DFT results

formula  symmetry  system  method  result
barium lanthanum selenide (BaLa2Se3)  #164  -  r²SCAN  c-axis resistivity–mean free path product 48.67 10⁻¹⁶ Ω m²
Y3Te2Se  #164  -  MS1  computed energy band gap 0.0 eV
Ca-Au-Ag compound CaAu2Ag2  #139  -  MS-B86bl  E_form -0.4 eV per atom
ordered Mg2Ta0.5Nb0.5N3  #8  2.5 GPa  r²SCAN  distance from Nb to its farthest first-shell neighbor 2.164 angstrom; change in cell volume -8.482 %